With r2SCAN+rVV10 on r2SCAN geometries, we obtain for cleavage through a sheet of Ni on Ti sites in the (100) plane of TiN (Fm-3m) (2.79 Ni per nm² or 1 per 4 primitive cells of the plane, neutral cell, cut between atomic planes 2.12 Å apart, with Ti and N outermost on both sides) (remark: not checked against measurements) a change in work of separation per Ni solute atom vs. the undoped crystal, without surface relaxation of -0.16 eV, a maximum traction under rigid separation (estimated at the r2SCAN peak-traction opening) of 32.3 GPa and a relative change in peak traction compared with the pure crystal, estimated at the r2SCAN peak opening of -4.8 %.